Computed values

compound, symmetry, case, method, total magnetic moment per atom [μB/atom]
tetragonal SrFe2Se4, No. 87, -, DFT-r2SCAN, 0.9
orthorhombic MnGa2SbO8, No. 65, P = 15 GPa, DFT-r2SCAN, 0.2
Fe2Te, Cmcm, -, rVV10, 0.0
hexagonal PtNi7, No. 187, -, BLYP, 0.6